crystal	space group	functional	result
InZnAg₅	P4/mmm, no. 123	r2SCAN meta-GGA	absorptive part of the interband relative permittivity at 0.5 eV 74; absorptive part of the interband relative permittivity at 0.75 eV 26; absorptive part of the interband relative permittivity at 1 eV 13; absorptive part of the interband relative permittivity at 1.25 eV 5.9; absorptive part of the interband relative permittivity at 1.5 eV 3.6; absorptive part of the interband relative permittivity at 2 eV 3.6
Zn₆AgCu₅	Cmmm, no. 65	r2SCAN meta-GGA	absorptive part of the interband relative permittivity at 0.5 eV 25; absorptive part of the interband relative permittivity at 0.75 eV 5.6; absorptive part of the interband relative permittivity at 1 eV 2.2; absorptive part of the interband relative permittivity at 1.25 eV 1.1; absorptive part of the interband relative permittivity at 1.5 eV 0.60; absorptive part of the interband relative permittivity at 2 eV 2.7
La₆SeCl₈	R3̄, no. 148	r2SCAN+rVV10	absorptive part of the interband relative permittivity at 0.5 eV 20; absorptive part of the interband relative permittivity at 0.75 eV 6.9; absorptive part of the interband relative permittivity at 1 eV 5.4; absorptive part of the interband relative permittivity at 1.25 eV 4.8; absorptive part of the interband relative permittivity at 1.5 eV 7.7; absorptive part of the interband relative permittivity at 2 eV 9.3
Zn₃Cu₈	C2/m, no. 12	r2SCAN meta-GGA	absorptive part of the interband relative permittivity at 0.5 eV 40; absorptive part of the interband relative permittivity at 0.75 eV 9.6; absorptive part of the interband relative permittivity at 1 eV 4.7; absorptive part of the interband relative permittivity at 1.25 eV 2.7; absorptive part of the interband relative permittivity at 1.5 eV 1.6; absorptive part of the interband relative permittivity at 2 eV 1.1
Fr2KZnF6	Fm-3m	r2SCAN meta-GGA	absorptive part of the interband relative permittivity at 0.5 eV 0.00; absorptive part of the interband relative permittivity at 0.75 eV 0.38; absorptive part of the interband relative permittivity at 1 eV 1.1; absorptive part of the interband relative permittivity at 1.25 eV 0.74; absorptive part of the interband relative permittivity at 1.5 eV 0.31; absorptive part of the interband relative permittivity at 2 eV 0.02
Fe₃Ta₂Sc	P4/mmm, no. 123	r2SCAN meta-GGA	absorptive part of the interband relative permittivity at 3 eV 23; absorptive part of the interband relative permittivity at 5 eV 15
Zn₅Sc₄Ba	P4/mmm, no. 123	r2SCAN meta-GGA	absorptive part of the interband relative permittivity at 3 eV 9.6; absorptive part of the interband relative permittivity at 5 eV 6.9
GaCu₅Y₆	Cmmm, no. 65	r2SCAN meta-GGA	absorptive part of the interband relative permittivity at 3 eV 8.6; absorptive part of the interband relative permittivity at 5 eV 7.8
ZrRuRhPt	Pmmm	r2SCAN meta-GGA	absorptive part of the interband relative permittivity at 0.5 eV 43; absorptive part of the interband relative permittivity at 0.75 eV 36; absorptive part of the interband relative permittivity at 1 eV 42; absorptive part of the interband relative permittivity at 1.25 eV 41; absorptive part of the interband relative permittivity at 1.5 eV 37; absorptive part of the interband relative permittivity at 2 eV 19
Pt₅Sr₂Si₄	Fmmm, no. 69	r2SCAN meta-GGA	absorptive part of the interband relative permittivity at 0.5 eV 79; absorptive part of the interband relative permittivity at 0.75 eV 40; absorptive part of the interband relative permittivity at 1 eV 22; absorptive part of the interband relative permittivity at 1.25 eV 19; absorptive part of the interband relative permittivity at 1.5 eV 14; absorptive part of the interband relative permittivity at 2 eV 11
Y2Pt2In3	C2/m	r2SCAN meta-GGA	absorptive part of the interband relative permittivity at 0.5 eV 57; absorptive part of the interband relative permittivity at 0.75 eV 43; absorptive part of the interband relative permittivity at 1 eV 39; absorptive part of the interband relative permittivity at 1.25 eV 29; absorptive part of the interband relative permittivity at 1.5 eV 26; absorptive part of the interband relative permittivity at 2 eV 16
Ni₆Zr₂Si	C2/m, no. 12	r2SCAN meta-GGA	absorptive part of the interband relative permittivity at 3 eV 16; absorptive part of the interband relative permittivity at 5 eV 8.7
Al₈Ni₄Ca	I4/mmm, no. 139	r2SCAN meta-GGA	absorptive part of the interband relative permittivity at 0.5 eV 78; absorptive part of the interband relative permittivity at 0.75 eV 49; absorptive part of the interband relative permittivity at 1 eV 41; absorptive part of the interband relative permittivity at 1.25 eV 35; absorptive part of the interband relative permittivity at 1.5 eV 19; absorptive part of the interband relative permittivity at 2 eV 13
V3Ru7	Immm	r2SCAN meta-GGA	absorptive part of the interband relative permittivity at 3 eV 35; absorptive part of the interband relative permittivity at 5 eV 9.0
TiLaGe₃	P6₃/mmc, no. 194	r2SCAN meta-GGA	absorptive part of the interband relative permittivity at 0.5 eV 42; absorptive part of the interband relative permittivity at 0.75 eV 27; absorptive part of the interband relative permittivity at 1 eV 32; absorptive part of the interband relative permittivity at 1.25 eV 28; absorptive part of the interband relative permittivity at 1.5 eV 22; absorptive part of the interband relative permittivity at 2 eV 22
CaNi2Ga2	P4/nmm	r2SCAN meta-GGA	absorptive part of the interband relative permittivity at 0.5 eV 115; absorptive part of the interband relative permittivity at 0.75 eV 58; absorptive part of the interband relative permittivity at 1 eV 32; absorptive part of the interband relative permittivity at 1.25 eV 23; absorptive part of the interband relative permittivity at 1.5 eV 17; absorptive part of the interband relative permittivity at 2 eV 14
NbTiCu₆Te₈	P4̄m2, no. 115	r2SCAN+rVV10	absorptive part of the interband relative permittivity at 0.5 eV 2.6; absorptive part of the interband relative permittivity at 0.75 eV 0.91; absorptive part of the interband relative permittivity at 1 eV 0.93; absorptive part of the interband relative permittivity at 1.25 eV 1.6; absorptive part of the interband relative permittivity at 1.5 eV 1.4; absorptive part of the interband relative permittivity at 2 eV 9.4
VNi2P3	Pmc21	r2SCAN meta-GGA	absorptive part of the interband relative permittivity at 0.5 eV 59; absorptive part of the interband relative permittivity at 0.75 eV 40; absorptive part of the interband relative permittivity at 1 eV 34; absorptive part of the interband relative permittivity at 1.25 eV 26; absorptive part of the interband relative permittivity at 1.5 eV 23; absorptive part of the interband relative permittivity at 2 eV 18
Ti2CrB6	P6/mmm	r2SCAN meta-GGA	absorptive part of the interband relative permittivity at 0.5 eV 61; absorptive part of the interband relative permittivity at 0.75 eV 48; absorptive part of the interband relative permittivity at 1 eV 33; absorptive part of the interband relative permittivity at 1.25 eV 31; absorptive part of the interband relative permittivity at 1.5 eV 34; absorptive part of the interband relative permittivity at 2 eV 20
ThAg₃I₂Br₆	C2/m, no. 12	r2SCAN+rVV10	absorptive part of the interband relative permittivity at 0.5 eV 3.9; absorptive part of the interband relative permittivity at 0.75 eV 2.4; absorptive part of the interband relative permittivity at 1 eV 2.6; absorptive part of the interband relative permittivity at 1.25 eV 1.5; absorptive part of the interband relative permittivity at 1.5 eV 1.3; absorptive part of the interband relative permittivity at 2 eV 0.49
Sn₂AlMg₃	Cmmm, no. 65	r2SCAN meta-GGA	absorptive part of the interband relative permittivity at 0.5 eV 43; absorptive part of the interband relative permittivity at 0.75 eV 30; absorptive part of the interband relative permittivity at 1 eV 39; absorptive part of the interband relative permittivity at 1.25 eV 35; absorptive part of the interband relative permittivity at 1.5 eV 20; absorptive part of the interband relative permittivity at 2 eV 26
Rh2PdCu9	P4/mmm	r2SCAN meta-GGA	absorptive part of the interband relative permittivity at 3 eV 12; absorptive part of the interband relative permittivity at 5 eV 5.9
ZnScLa	P4/nmm, no. 129	r2SCAN meta-GGA	absorptive part of the interband relative permittivity at 0.5 eV 42; absorptive part of the interband relative permittivity at 0.75 eV 39; absorptive part of the interband relative permittivity at 1 eV 37; absorptive part of the interband relative permittivity at 1.25 eV 31; absorptive part of the interband relative permittivity at 1.5 eV 26; absorptive part of the interband relative permittivity at 2 eV 21
Ni₄SrSi₆	I4̄2m, no. 121	r2SCAN meta-GGA	absorptive part of the interband relative permittivity at 3 eV 19; absorptive part of the interband relative permittivity at 5 eV 9.5